Calculated properties

When the (10-10) surface plane of wurtzite GaSb (P63mc, No. 186) (14.9 Å film) is calculated with PBE+D3(BJ), the CBM depth below vacuum is 4.0 eV. When GaSb (F-43m) is measured, the electron affinity is 4.06 eV (approximate value).
We ran PBE+D3(BJ) on a nanosheet of ordered In0.5Ga0.5Se (R3m, No. 160) (2 layers) (remark: doubtful) and found that its CBM depth below vacuum is 4.7 eV.
When the (11-20) surface plane of InNaS2 (R-3m, No. 166) (3.8 Å film) is calculated with HSE06@PBE, the CBM depth below vacuum is 3.0 eV.
We ran HSE06@PBE on the (010) surface plane of ZnCl2 (Pna21, No. 33) (15.6 Å film) and found that its CBM depth below vacuum is 3.5 eV.